spinel LiTi₂O₄
functional: PBEsol+U
average DOS within approximately ±0.4 eV of the Fermi level: 0.317 states/eV per atom

AgScPBr (space group R3m)
functional: PBEsol
computed Eg^dir: 1.678 eV

Al₂RuFeO₆ (space group #146)
functional: MACE-MPA-0 (machine-learned potential)
Voigt–Reuss–Hill shear modulus: 70.78 GPa
modulus of elasticity (Hill average): 187.8 GPa
elastic constant C11: 309.4 GPa
elastic constant C12: 155.6 GPa
elastic constant C13: 116.8 GPa
elastic constant C33: 246.8 GPa

YSc₂CrO₆ (space group #36)
functional: PBE+U
unit-cell parameter a: 8.447 Å
cell parameter along the b axis: 10.63 Å
lattice constant c: 5.341 Å